DFT results

Bi4PO4Cl [C2/m, #12] / PBE / electron effective mass 0.20 m_0
InCo2Sb [C2/m, #12] / MACE-MPA-0 (machine-learned potential) (remark: without LO-TO splitting) / top zone-centre optical mode 226 cm^-1
CuPt-ordered In2AsSb [R3m], (11-20) surface, 4.5 Å film / PBEsol / VBM depth below vacuum 4.96 eV
CrB (chromium monoboride), (001)-oriented slab, t ≈ 9 Å, outermost Cr atoms replaced with Mo / PBEsol / density of states within about 0.2 eV of the Fermi energy 0.759 states/eV per atom
GeHfO4 [P2_1/m, #11] / PBE (remark: doubtful: it includes the strain energy of another functional's geometry) / E_f -2.38 eV atom⁻¹
Sb4Se3Te3 [P-1, #2], silicon atom occupying an antimony lattice site (site 1 of 2), 1/12 substitution / LDA (remark: doubtful: it includes the strain energy of another functional's geometry) / energy of substitution 0.63 eV
B6P [R-3m], neutral B vacancy (next to 6 B), 28-atom cell, P-rich / r²SCAN+D3(BJ) (remark: doubtful: it includes the strain energy of another functional's geometry) / defect formation energy 4.83 eV
IrCo3 [Pm-3m, #221] / r²SCAN+rVV10 / magnetization M 1.66 μB/atom
CoNiSi2 [Pmn21], (100) surface, 6.3 Å film / vdW-DF-C09 (remark: doubtful: it includes the strain energy of another functional's geometry) / specific surface energy 2.59 J m-2
WSi2, (0001) film, about 9 Å thick, with As for the outermost Si / PBE / vacuum work function 4.17 eV
LiSbO3 (lithium antimonate) [R-3, #148] / SevenNet-l3i5 (machine-learned potential) / E_f -1.69 eV atom⁻¹
Ga2Al4As2PSb3 [Pm] / PET-OMat-S (machine-learned potential) / E_f -0.26 eV atom⁻¹
rhombohedral aluminium carbide [R-3m, #166] / r²SCAN (remark: doubtful: it includes the strain energy of another functional's geometry) / E_f -0.28 eV atom⁻¹ [experimental value: formation enthalpy -209 kJ/mol (298 K)]
InN (indium(III) nitride), europium atom occupying an indium lattice site, dopant: Eu, 25% / PBE / unit-cell edge length a 3.647 Å / unit-cell parameter c 5.888 Å / average nearest-neighbor distance at the 4-coordinate dopant site 2.292 Å / atomic volume change ΔΩ/Ω_0 5.339 %
CdHg2S3 [P3m1], (11-20) surface, 8.3 Å film / PBE / VBM depth below vacuum 5.65 eV
cubic manganese hexafluorozirconate, indium atom occupying a zirconium lattice site, 1/4 substitution / r²SCAN / theoretical largest spacing between adjacent energy levels near the Fermi level 2.937 eV / theoretical HOMO-LUMO energy gap ΔE_HL 0.000 eV
TaScC2 [R-3m, #166], (11-20) surface plane, thickness t = 6.3 Å / LDA / density of states within about 0.2 eV of the Fermi energy 0.217 states/eV per atom
TiHfGe2 [Amm2, #38], (010) surface plane, thickness t = 5.7 Å / PBEsol / specific surface energy 1.80 J m-2
In6Te3Se2S [Cm, #8], 2D sheet, 2 ML / PBE+D3(BJ) / nearest-neighbor distance averaged over all atoms 2.721 Å / vertical height h between the lowest and highest atoms 26.56 Å / mean layer spacing 13.90 Å
SnS2 (tin(IV) sulfide) [Fd-3m, #227], (001) surface plane, thickness t = 13.2 Å / PET-MAD-S 1.6 (machine-learned potential) / specific surface energy 0.42 J m-2
NiSi (nickel monosilicide), (001)-oriented slab, t ≈ 11 Å, outermost Ni atoms replaced with Pt / PBE / vacuum work function 4.62 eV
BeFeNiSi [F-43m], (110) surface, 7.6 Å film / PBEsol (remark: doubtful) / theoretical band gap 0.00 eV
SrCdSbF [P4/nmm], (100) surface, 6.6 Å film / HSE06@PBE / VBM depth below vacuum 3.40 eV
cubic stannic oxide [Pa-3, #205] / HSE06@PBE / theoretical band gap 2.54 eV [experimental value: SnO2 (tetragonal, P42/mnm): band gap 3.6 eV]